formation of [IrH(acac)I] from [Ir(acac)] and HI by gas-phase oxidative addition, acac: acetylacetonate by CCSD(T)//ωB97X-D3(BJ) (remark: the same calculation in ωB97M-V missed its lab check on transition metals' reaction enthalpies) => enthalpy of reaction at 298 K -284.5 kJ/mol
gas-phase EI fragmentation CH$_2$FCH$_2$F + e⁻ → [CH$_2$FCH$_2$]⁺ (rearrangement ion) + F + 2e⁻, parent molecule: 1,2-difluoroethane by B2GP-PLYP-D3(BJ)//ωB97X-D3(BJ) (remark: this method's mean absolute error is over its lab check's limit) => minimum energy thermochemically required for the reaction at 0 K 12.38 eV
a-InGaZnO$_4$ (low density, 5.53 g/cc), Ga atom (bonded to 4 O at 1.83 to 1.88 Å), pristine, quenched model 3 by DFT-r2SCAN (remark: such values missed their lab check; a learned potential made the glass; the sign means little, as η is near 1) => quadrupole interaction constant C_Q of the ⁷¹Ga nucleus 12.1 MHz, electric-field-gradient (EFG) asymmetry η 0.99
an isolated pair of neutral F and Te atoms, lowest electronic state found, relative to the separate atoms by scalar-relativistic CCSD(T) (remark: not checked against measurements) => interatomic potential energy U(r) at r = 0.5 Å 926.8 eV, interatomic potential energy U(r) at r = 0.6 Å 523.7 eV, interatomic potential energy U(r) at r = 0.7 Å 315.5 eV, interatomic potential energy U(r) at r = 0.8 Å 198.8 eV, interatomic potential energy U(r) at r = 0.9 Å 125.2 eV, interatomic potential energy U(r) at r = 1 Å 75.20 eV
initial complex formed between ZrCl$_4$ and CH$_3$OH in the gas phase before protolytic cleavage to Zr(CH$_3$O)Cl$_3$ and HCl, singlet spin state by PBE0-D3(BJ)//ωB97X-D3(BJ) (remark: not checked against measurements) => 298 K enthalpy referenced to the isolated reactants -71.8 kJ/mol
zero-bias (short-circuit) capacitor with Ru(0001) contacts on both sides of a P21/c Hf$_{0.5}$Zr$_{0.5}$O$_2$(001) layer, 8 cation planes thick, ordered alloy, clamped to the polar phase's lattice, twofold axis a along the polar phase's long axis, hcp Ru strained to fit the film, abrupt single-domain model, at the narrower of its two interfaces by r²SCAN+rVV10 (remark: not checked against measurements; the electrode is strained by up to 5.9%) => O(film)–Ru(electrode) contacts per unit interface area 11.4 per nm², d$_{min}$(O_film–Ru_electrode) 2.11 Å, mean separation of film O and electrode Ru atoms in contact across the interface 2.19 Å, Hf(film)–Ru(electrode) contacts per unit interface area 13.9 per nm², d$_{min}$(Hf_film–Ru_electrode) 2.89 Å, mean separation of film Hf and electrode Ru atoms in contact across the interface 3.20 Å
isolated system of one neutral indium atom and one neutral cesium atom, spin-polarized (unrestricted), lowest state found by scalar-relativistic r²SCAN => ⟨S²⟩ value at R = 0.35 Å 2.01, ⟨S²⟩ value at R = 0.4 Å 2.01, ⟨S²⟩ value at R = 0.45 Å 2.01, ⟨S²⟩ value at R = 0.5 Å 2.01, ⟨S²⟩ value at R = 0.6 Å 1.51, ⟨S²⟩ value at R = 0.7 Å 2.00
gaseous Te(OH)(OMe), name: hydroxo(methoxo)tellurium by binary-encounter-Bethe (BEB) theory on Hartree-Fock orbitals with an ωB97M-V threshold (remark: not checked against measurements) => ionization rate constant K$_{iz}$ for Maxwellian electrons at T$_e$ = 2 eV 5.1e-16 m³/s, ionization rate constant K$_{iz}$ for Maxwellian electrons at T$_e$ = 3 eV 3.1e-15 m³/s, ionization rate constant K$_{iz}$ for Maxwellian electrons at T$_e$ = 5 eV 1.6e-14 m³/s, ionization rate constant K$_{iz}$ for Maxwellian electrons at T$_e$ = 10 eV 7.6e-14 m³/s
rock-salt magnesia, N-on-O substitution, charge +1, spin 1, about D3d symmetry, nucleus: O with 6 Mg at 2.10 to 2.15 Å, 2.92 Å from the atom with the most spin, mean of 6 alike by DFT-HSE06 => integrated p spin density inside the atomic PAW sphere 0.048 electrons
the gas-phase ion-pair formation e⁻ + Si(SiCl3)Cl2 → SiCl2⁺ + SiCl3⁻ + e⁻ by CCSD(T)//ωB97X-D3(BJ) (remark: not checked against measurements) => minimum energy thermochemically required for the reaction at 0 K 8.24 eV
hydrogenated amorphous SiCN with 39 atomic percent hydrogen (simulated as Si$_{36}$N$_{22}$C$_{28}$H$_{54}$), reaction Si-H + HF → Si-F + H2 of one molecule with one Si-H bond, at one 1.5 Å bond picked for a low product, with the attacked Si bonded to 1 H, 2 N and 1 C, and the leaving H to 1 Si, at the transition state by r²SCAN+rVV10 (remark: the glass is a bond-switching model) => ν$_{imag}$ (rest of the glass frozen) 686 cm-1, Si–H distance (attacked atom to leaving atom) 1.78 Å, Si–F_mol distance at the attacked Si 2.16 Å, d(F_molecule–H_transferred) 1.25 Å, leaving-H to transferred-H distance 0.91 Å
gaseous Ru(allyl)2, name: bis(allyl)ruthenium by B2GP-PLYP-D3(BJ)//ωB97X-D3(BJ) (remark: not checked against measurements) => first VDE of the corresponding monoanion 1.50 eV